Simulation summary

At the r2SCAN with semicore states level, a Ga atom (bonded to 4 O at 1.81 to 1.92 Å) (the higher in coupling of 2 such) in amorphous In-Ga oxide (In:Ga = 1:2) (defect-free, quenched sample 6) (remark: such values missed their lab check; a learned potential made the glass) shows a ⁷¹Ga quadrupole coupling constant (C_Q) of 21.6 MHz.